{"formula": "bixbyite In2O3", "sg": "Ia-3", "case": "Mg on In's site next to N on O's site, charge +2, spin 1, on the In site with 6 O at a mean 2.19 Å, about C1 symmetry, nucleus: In with 5 O at 2.10 to 2.17 Å, 3.47 Å from the atom with the most spin", "xc": "DD-PBE0 on HSE06 geometries", "¹¹⁵In nuclear quadrupole coupling constant [MHz]": 244, "atomic spin population (Voronoi partitioning) [electrons]": 0.006}